Q: What does PBEsol give for Al2NP [Pmn21]?
A: The bulk modulus is 119 GPa.

Q: What does r2SCAN give for trigonal HgPbSSe [P3m1]?
A: The computed Eg is 0.78 eV.

Q: What does GAM give for tetragonal Ru2MoNb3 [P4/mmm] (remark: without LO-TO splitting)?
A: The highest phonon wavenumber at q = 0 (without LO–TO splitting) is 261 cm⁻¹.

Task: estimate the PBEsol+DMFT result for Fe5Ni6Ga [C2/m].
Answer: largest lasting magnetic moment of any d shell in the paramagnetic regime 2.318 μB and instantaneous d-shell moment (maximum over sites) 2.603 μB